{"compound": "amorphous Si3N4 with 4.3 NH2 and 4.3 NH per nm²", "system": "reaction N-H* + MoCl5 → N-MoCl4* + HCl at a full inhibitor layer of CF3COOH (bound by CF3COOH + NH2* → C2O2F3* + NH3; 3.4 per nm²), 1.16 nm² cell", "method": "r²SCAN+rVV10", "remark": "one patch of a glass that a learned potential made; the slab has a lower form", "reacting Mo-N distance at the transition state [Å]": 2.07, "reacting N-H distance at the transition state [Å]": 1.54, "reacting Mo-Cl distance at the transition state [Å]": 2.91, "reacting H-Cl distance at the transition state [Å]": 1.41}